Simulation summary

We ran r²SCAN with HSE06 band edges on the a-SiO₂/MgSb interface (remark: a learned potential made the glass; doubtful) and found that its hole barrier is 5.62 eV.
When the a-SiO₂/Ni₃Mn interface is calculated with r²SCAN with HSE06 band edges (remark: a learned potential made the glass; doubtful), the hole barrier is 4.99 eV.